Simulation summary

Q: What does r2SCAN on HSE06 geometries give for interstitial N in bixbyite In2O3 in Ia-3 (charge +2, spin 1/2, about C1 symmetry, nucleus: In with 5 O at 2.09 to 2.23 Å and 1 N at 2.29 Å, 2.29 Å from the atom with the most spin) (remark: the isotropic part lacks core polarization)?
A: The ¹¹⁵In isotropic hyperfine constant is 33.3 MHz and the ¹¹⁵In dipolar hyperfine coupling T (A∥ = A_iso + 2T) is 2.31 MHz.